Calculated properties

| formula | symmetry | system | functional | remark | ¹⁴N isotropic hyperfine coupling constant [MHz] | ¹⁴N anisotropic hyperfine constant b (A∥ = a + 2b) [MHz] |
|---|---|---|---|---|---|---|
| β-Si3N4 | P63/m | P on N's site, charge +1, spin 1/2, on the N site with 3 Si at a mean 1.73 Å, about C3h symmetry, nucleus: N with 3 Si at 1.76 Å, 2.78 Å from the atom with the most spin, mean of 2 alike | r²SCAN on HSE06 geometries | this charge is never the stable one; in a test radical the isotropic part was over 25% off the all-electron value | 20.1 | 6.40 |